DFT results

When a neutral missing H atom in a sheet of LuHCl (24-site supercell) is calculated with HSE06, the calculated max. energy gap near E_F is 0.231 eV and the calculated HOMO-LUMO energy gap ΔE_HL is 0.000 eV.
When a W atom occupying a Hf lattice site in t-HfO2 (12.5% W doping) is calculated with PBEsol, the net magnetic moment of the simulation cell (spin only) is 2 μ_B and the maximum atom-resolved spin moment is 1.046 μ_B.
When a monoclinic Ag2Zn3Ga2(100) slab (C2/m, no. 12) (d_slab = 4.3 Å) is calculated with HSE06, the work function Φ is 4.18 eV.
We ran HSE06 on Au2InSbO4 (P2/m) and found that its calculated band gap is 1.95 eV.
When the (110) surface of Cs5HBr4 (I4/mmm) (10.7 Å film) is calculated with HISS+SOC (remark: doubtful: it includes the strain energy of another functional's geometry), the surface energy is 0.07 J/m2.
When a S atom occupying an As lattice site in rhombohedral Fr3Cu3As2 (R-3m, no. 166) (1-in-8 replacement) is calculated with HSE06 (remark: doubtful: it includes the strain energy of another functional's geometry), the substitutional energy is 0.06 eV.
When neutral antisite Zr on the Pt sublattice (next to 4 Mg and 4 Zr) in trigonal Mg2ZrPt3 (P-3m1, no. 164) (vs. pure elements, 36 atoms/cell) is calculated with PET-OMAD-S (machine-learned potential), the ΔE_f is 2.40 eV.
We ran PBEsol on a neutral missing Te atom (site 2 of 2) in orthorhombic Ba4SeTe3 (Cmmm, no. 65) (32-site supercell) (remark: doubtful: the moment doesn't fit the electron count, so bands are partly filled on this k-mesh) and found that its calculated max. energy gap near E_F is 1.109 eV and its calculated HOMO-LUMO energy gap ΔE_HL is 0.000 eV.
When Bi substituting for Se in chalcopyrite CuGaSe2 (I-42d) (1 in 16) is calculated with MACE-MPA-0 (machine-learned potential), the substitutional energy is 1.80 eV.
We ran LDA on a tetragonal TaW6(001) slab (I4/mmm, no. 139) (d_slab = 11.1 Å) and found that its N(E) within ~0.2 eV of E_F is 1.014 states/eV per atom.
We ran MACE-MPA-0 (machine-learned potential) on the (100) surface of TaVMo (P4/nmm) (4.7 Å film) and found that its surface energy is 2.95 J/m2.
When a monoclinic Sr2PdAg(010) slab (P2_1/m, no. 11) (d_slab = 9.2 Å) is calculated with HISS, the work function Φ is 2.64 eV.
We ran r²SCAN on neutral interstitial Sb in monoclinic La5YSb6 (C2/m, no. 12) (36-site supercell) and found that its N(E) within ~0.4 eV of E_F is 0.194 states/eV per atom.
When a monoclinic Zr2NiCu(001) slab (P2_1/m, no. 11) (d_slab = 5.9 Å) is calculated with PBEsol, the N(E) within ~0.2 eV of E_F is 1.139 states/eV per atom.
We ran PET-MAD-S 1.6 (machine-learned potential) on orthorhombic Cs2HgBr (Cmcm, no. 63) and found that its cell volume per atom is 50.8 A^3/atom.
We ran vdW-DF-cx on monoclinic SrGe2Sb2 (C2/m, no. 12) and found that its cell volume per atom is 28.5 A^3/atom.